CsNaF2 (Cmcm) was studied in r2SCAN+rVV10, where its formation energy equals -2.88 eV per atom. Sc3Ni2Si3 (Cmcm) was studied in r2SCAN meta-GGA, where its formation energy equals -0.90 eV per atom. Zr4N3 (R-3m) was studied in r2SCAN meta-GGA, where its formation energy equals -1.68 eV per atom. Within r2SCANh, MgHgTe2 (R3m) is found to have a formation energy of -0.66 eV per atom. Within r2SCAN meta-GGA, PZT 50/50 (Pb2ZrTiO6) (P4mm) is found to have a formation energy of -2.62 eV per atom. Within HSE06 hybrid DFT, olivine-type Ca2SiSe4 is found to have a formation energy of -1.49 eV per atom. ZrZn (Pm-3m) was studied in r2SCAN meta-GGA, where its formation energy equals -0.32 eV per atom. Within rev-vdW-DF2, BaCu (Cmcm) is found to have a formation energy of -0.07 eV per atom.